{"formula": "Ga2RhRu", "sg": "No. 225", "case": "spin-orbit: if heavy", "xc": "DFT (r2SCAN)", "logarithmically averaged phonon energy ħω_log [meV]": 16.7, "λep⟨(ħω)²⟩ in r²SCAN, including any correction for spin–orbit coupling [meV²]": 61}
{"formula": "Co9Zr2Th(10-11) surface", "sg": "No. 166", "xc": "DFT (r2SCAN)", "WF [eV]": 3.3}
{"formula": "MgBi4Te7", "sg": "No. 164", "xc": "r²SCAN+rVV10", "formation energy per atom [eV per atom]": -0.4}
{"formula": "In3Co2Hf3(11-20) surface", "sg": "No. 189", "case": "no spin", "xc": "DFT (PBEsol)", "surface energy [J/m^2]": 1.8}